rev-vdW-DF2 predicts that gaseous Al2(NHtBu)2Cl4 (from the crystal with space group P21/c, Z = 2 per primitive cell, hypothetical packing taken from the Ga analogue) has a lowest harmonic vibrational frequency of 11 cm⁻¹.